{"formula": "orthorhombic sodium tetrachlorogallate", "sg": "P2_12_12_1, orthorhombic", "case": "(112) face", "xc": "r2SCAN+rVV10", "surface energy [J/m2]": 0.21}
{"formula": "tetragonal (XeF2)(IF5)", "sg": "I4/m, tetragonal", "case": "(211) face", "xc": "r2SCAN+rVV10", "surface energy [J/m2]": 0.21}
{"formula": "MgZn2O3", "sg": "Cmc21", "case": "(310) surface", "xc": "r2SCAN", "surface energy [J/m2]": 1.24}
{"formula": "monoclinic Mg3NiGa3", "sg": "C2/m, monoclinic", "case": "(20-1) face, no spin", "xc": "r2SCAN", "surface energy [J/m2]": 0.80}